Computed values

transition-state theory on r2SCAN+rVV10 run on clean W(110) surface, bis(ethylbenzene)molybdenum adsorbed on a full inhibitor layer of aniline (bound by aniline → C6H6N* + ½ H2; 2.7 per nm²), 1.48 nm² cell, gas at 10 Pa (remark: not checked against measurements; a structure isn't fully relaxed; with estimated vibrations) finished: base-10 logarithm of the equilibrium fractional coverage of the intact adsorbate at 250 °C, without reactions = -5.9
transition-state theory on optB88-vdW//r2SCAN+rVV10 run on bare TiN(100), MoCl5 adsorbed on a full inhibitor layer of diethyl disulfide (bound by Et2S2 → 2 C2H5S*; 2.8 per nm²), less one molecule per cell,, 1.78 nm² cell, gas at 10 Pa (remark: not checked against measurements; the adsorbed precursor is ionized, so this holds only at about one per cell; with estimated vibrations) finished: base-10 logarithm of the equilibrium fractional coverage of the intact adsorbate at 400 °C, without reactions = -0.7
transition-state theory on r2SCAN+rVV10 run on bare Cu(111), H2O adsorbed on a full inhibitor layer of CF3COOH (bound by CF3COOH → C2O2F3* + ½ H2; 6.1 per nm²), 1.48 nm² cell, gas at 10 Pa (remark: this method missed its lab check on layers' densities and losses; includes a rearrangement of the surface) finished: base-10 logarithm of the equilibrium fractional coverage of the intact adsorbate at 250 °C, without reactions = -3.9
transition-state theory on optB88-vdW//r2SCAN+rVV10 run on OH-terminated amorphous SiO2 (4.1 OH nm⁻²), tricarbonyl(trimethylenemethane)ruthenium adsorbed on a full inhibitor layer of octylphosphonic acid (bound by OctPO3H2 + OH* → PC8H18O3* + H2O; 4.1 per nm²), 1.45 nm² cell, gas at 10 Pa (remark: not checked against measurements; one patch of a glass that a learned potential made; the slab has a lower form; with estimated vibrations) finished: base-10 logarithm of the equilibrium fractional coverage of the intact adsorbate at 250 °C, without reactions = -7.0
transition-state theory on optB88-vdW//r2SCAN+rVV10 run on clean Ru(0001) surface, dimethylbis(methylcyclopentadienyl)hafnium adsorbed on a full inhibitor layer of butanethiol (bound by BuSH → C4H9S* + ½ H2; 5.7 per nm²), 1.57 nm² cell, gas at 10 Pa (remark: not checked against measurements; with estimated vibrations) finished: base-10 logarithm of the equilibrium fractional coverage of the intact adsorbate at 250 °C, without reactions = -7.7
transition-state theory on ωB97M-V//r2SCAN+rVV10 run on OH-terminated amorphous HfO2 (6.7 OH nm⁻²), tetrakis(dimethylamido)hafnium adsorbed on a full inhibitor layer of pinacolborane (bound by HBpin + H* → BC6H12O2* + H2; 3.3 per nm²), less one molecule per cell,, 1.19 nm² cell, gas at 10 Pa (remark: not checked against measurements; one patch of a glass that a learned potential made; with estimated vibrations) finished: base-10 logarithm of the equilibrium fractional coverage of the intact adsorbate at 250 °C, without reactions = -5.7
transition-state theory on rev-vdW-DF2//r2SCAN+rVV10 run on amorphous MoO3 with 4.1 OH/nm² (model of the native oxide on Mo), MoCl5 adsorbed on a full inhibitor layer of bis(dimethylamino)dimethylsilane (bound by SiMe2(NMe2)2 + H* → SiC4H12N* + C2H7N; 2.0 per nm²), 1.46 nm² cell, gas at 10 Pa (remark: not checked against measurements; a structure isn't fully relaxed; one patch of a glass that a learned potential made; with estimated vibrations) finished: base-10 logarithm of the equilibrium fractional coverage of the intact adsorbate at 400 °C, without reactions = -9.4